DFT results

At the r²SCAN level, MgZnPdO4 (space group #74) shows an average electron effective mass of 0.75 m0.